We ran PBEsol+SOC on NbIr (space group P4/mmm) and found that its a-axis plasma energy is 7.7 eV and its ωp (E ∥ c) is 7.5 eV.
When HfTaN (space group P4/nmm) is calculated with PBEsol+SOC, the electron-phonon coupling strength is 0.51, the partial λ of the lowest three phonon branches relative to λ_tot is 31 %, the superconducting critical temperature Tc is 1.5 K, the Tc (anisotropic) is 2.7 K, the Tc (McMillan) is 1.8 K and the superconducting transition temperature from the Allen–Dynes formula is 1.8 K.